Simulation summary

formula & theory & remark & segregation energy from the Al lattice interior, most stable bulk site as reference (negative = stable segregation) [eV] \\
\hline
diffusion of F within the plane of the Σ3 (112)/[1-10] symmetric tilt GB of FCC Al & DFT (r2SCAN) & this method missed its lab check & -0.55 \\